First-principles data

Ga on Sn's site in rutile SnO2 (space group P42/mnm) (charge +1, spin 1, about C2v symmetry, nucleus: Sn with 6 O at 2.01 to 2.19 Å, 2.19 Å from the atom with the most spin, mean of 2 alike) was studied in hybrid DFT (HSE06) (remark: the isotropic part lacks core polarization), where its principal ¹¹⁹Sn hyperfine value (smallest in size) equals 54.2 MHz, its principal ¹¹⁹Sn hyperfine value (middle in size) equals 56.0 MHz and its principal ¹¹⁹Sn hyperfine value (largest in size) equals 62.4 MHz.